Zr4AgZn (P4/mmm); PBEsol; ΔE_f: -0.16 eV per atom
Ti2Os3P2 (R3m); HSE06; calculated band-gap energy: 0.57 eV
Ca2AuMg (P4/mmm); r2SCAN; mass density: 4.757 g/cm^3; mean NN distance: 3.247 Å; lattice constant a: 5.218 Å; unit cell dimension c: 3.864 Å; mean distance between the magnesium site and the 8 closest atoms: 3.247 Å
MgCd4Se2Te3 (R3m), P = 4 GPa; HSE06; calculated band-gap energy: 1.34 eV
Pd5In (R32); r²SCAN+SOC; V/N: 15.6 Å^3/atom
orthorhombic silicon(IV) sulfide, +1.5% strain applied along the [100] axis; HSE06+D3; calculated band-gap energy: 4.07 eV
Ra2YMoO6 (Fm-3m), +0.75% biaxial strain in the (001) plane; r2SCAN; electronic DOS in a window of about ±0.2 eV centered on the Fermi energy: 0.401 states/eV per atom; energy difference ΔE with respect to the unstrained lattice: 1.655 meV atom⁻¹; average in-plane stress (tensile positive): 2.244 GPa
ZrCoNiZn (F-43m), +1% strain applied along the [111] axis; PBEsol; V/N: 13.4 Å^3/atom